Simulation summary

## Au3In4 (I-43d), neutral In-on-Au antisite, 28-atom cell, Au-rich
PBEsol results
formation energy: 1.05 eV

## AgSn4Se5(110) surface (I4/m), 6.5-Å-thick slab
r2SCAN results
specific surface energy: 0.26 J m-2

## Sc2In3AlN6 (P31m), O substituting for N (next to 3 In and 1 Sc), 16.7% O
PBEsol results
computed largest gap near E_F: 0.859 eV
computed E_LUMO − E_HOMO: 0.000 eV

## Sr6Ca6SnSi5 (P-6)
r2SCAN results
volume per atom: 31.2 Å^3/atom

## CsScS2 (R3m), neutral S vacancy (site 1 of 2), 28-atom cell
r²SCAN+rVV10 results
remark: doubtful: the moment doesn't fit the electron count, so bands are partly filled on this k-mesh
net spin magnetic moment per cell: 0.979 μ_B
maximum local spin moment: 0.071 μ_B

## Mg3MnO4(100) surface (I4/mmm), 4.3-Å-thick slab
HSE06 results
remark: not the ground state
VBM depth below vacuum: 3.85 eV

## Ti2Ni2GeSi (Pmc2_1)
BEEF-vdW results
near-Fermi-level density of states (DOS, window half-width ≈ 0.4 eV): 0.560 states/eV per atom

## Zr5AgSn3 (P6_3/mcm), neutral zirconium vacancy (14-fold site), 36-atom simulation cell, with respect to the elemental phases
PBEsol results
formation energy: 2.79 eV

## Hf2Ti2N3 (C2/m)
PBEsol results
volume per atom: 11.8 Å^3/atom

## V2Mo5 (C2/m), (001) surface, 13.6 Å film
HISS results
computed band-gap energy: 0.00 eV

## Ag (Fm-3m), W substituting for Ag, 1 in 27
HSE06 results
remark: doubtful
near-Fermi-level density of states (DOS, window half-width ≈ 0.4 eV): 0.353 states/eV per atom

## NiCu2 (P-3m1)
PBEsol+DMFT results
largest local d moment surviving at long times in the paramagnet: 0.197 μ_B
highest instantaneous on-site magnetic moment of the d electrons: 1.000 μ_B
quasi-particle mass in units of the bare band mass: 1.727

## In6Ga2TeSe7, neutral gallium on the selenium site (site 4 of 7) in a sheet, 32 atoms per supercell
HSE06 results
remark: doubtful
work function Φ: 5.05 eV

## Cd4ZnTe5 (I-4), (100) surface, 10.1 Å film
r2SCAN results
VBM depth below vacuum: 5.34 eV

## TiCo4Ni (F-43m)
PBEsol results
volume per atom: 11.4 Å^3/atom

## CoNiZnGe (F-43m), neutral germanium on the cobalt site, 32-atom simulation cell, with respect to the elemental phases
r²SCAN+rVV10 results
remark: doubtful: it includes the strain energy of another functional's geometry
formation energy: 2.53 eV

## Ta3In (P4/mmm)
BLYP results
near-Fermi-level density of states (DOS, window half-width ≈ 0.2 eV): 0.585 states/eV per atom
avg. Fermi velocity v_F: 3.449 10⁵ m/s

## CuPd7Ag10 (P-1), close dopant pair
r²SCAN+SOC results
remark: doubtful: it includes the strain energy of another functional's geometry
pair interaction energy E_int (negative values indicate attraction): 0.068 eV

## TaW3Mo4 (Pmmm), rhenium dopant on a molybdenum site (next to 8 W), 1/16 substitution
SG4 results
remark: doubtful: it includes the strain energy of another functional's geometry
energy of substitution: -0.02 eV

## La4AgAl (P4/mmm)
vdW-DF-cx results
remark: doubtful: it includes the strain energy of another functional's geometry
heat of formation: -0.16 eV per atom

## Mg4Pd5Bi4 (R3m)
MS-B86bl results
remark: doubtful: it includes the strain energy of another functional's geometry
heat of formation: -0.52 eV per atom

## AuInCr4S8 (F-43m), neutral indium on the chromium site, 28 atoms per supercell
HISS results
computed largest gap near E_F: 1.363 eV
computed E_LUMO − E_HOMO: 1.363 eV
net spin magnetic moment per cell: 21 μ_B
maximum local spin moment: 3.008 μ_B

## Y2Sn3Si (C222_1)
PET-OMAD-S (machine-learned potential) results
heat of formation: -0.43 eV per atom

## Au4In5Sn3 (Fmm2), neutral gold vacancy, 24-atom simulation cell, with respect to the elemental phases
HSE06 results
remark: doubtful: it includes the strain energy of another functional's geometry
formation energy: 1.09 eV

## Ta2Fe3Co(10-10) surface (P6_3/mmc), 8.1-Å-thick slab
r2SCAN results
work function Φ: 4.39 eV

## Mn3Ir(111) surface (Pm-3m), 4.1-Å-thick slab
PBEsol results
near-Fermi-level density of states (DOS, window half-width ≈ 0.2 eV): 1.087 states/eV per atom

## CuBiO3, (100)-cut slab, ~10 Å thick, indexed on the ordered crystal's axes
r2SCAN results
work function Φ: 5.68 eV

## Mg2VI6 (C2/m), two-dimensional crystal, 2 ML
rVV10 results
electron affinity χ: 3.52 eV

## W5As4(110) surface (I4/m), 13.6-Å-thick slab
HISS results
work function Φ: 4.20 eV

## Co6Zn2CdSi3 (Cmmm)
HSE06 results
heat of formation: -0.04 eV per atom

## Sr5Au2Ga (Fmmm), cadmium dopant on a gallium site, 1/4 substitution
r2SCAN results
energy of substitution: 0.10 eV

## ScWCr4 (F-43m), neutral chromium on the scandium site, 24-atom simulation cell, with respect to the elemental phases
r2SCAN results
formation energy: 0.96 eV